Simulation summary

Calculations on NiAs-type zirconium monotelluride with OFR2 (remark: doubtful) yield an average electron speed at the Fermi level of 3.179 10⁵ m/s. With rev-vdW-DF2, we obtain for VMo$_{3}$S$_{2}$Se$_{6}$ (#6) an enthalpy of formation of -0.76 eV per atom. With DFT-LDA, we obtain for As2SO2 (C2) (+4.5% biaxial strain in the (001) plane) a m$_{e}$* of 0.81 m₀. Calculations on Ca₃CePd₄ intermetallic (P4/mmm) with PBEsol+SOC yield a magnetic moment per atom of 0.07 Bohr magnetons per atom. Calculations on GeS2 (P42/nmc) (at 1 GPa) with HSE06+D3 yield a relative change in volume ΔV/V$_{0}$ of -4.632 %. With vdW-DF-C09, we obtain for Ge$_{3}$Se$_{2}$S (#38) (+0.8% biaxial strain in the (001) plane) a density of electronic states g(E) within roughly 0.2 eV on either side of the Fermi level of 0.072 states/eV per atom. Calculations on LaGa2Si2 (P-3m1) (on the lattice of LaAl2Si2) with MS2 yield a density of electronic states g(E) within roughly 0.2 eV on either side of the Fermi level of 0.447 states/eV per atom. Calculations on In$_{2}$CaSiO$_{6}$ (#9) (-1.2% biaxial strain in the (001) plane) with HSE yield a theoretical minimum vertical band gap of 3.868 eV.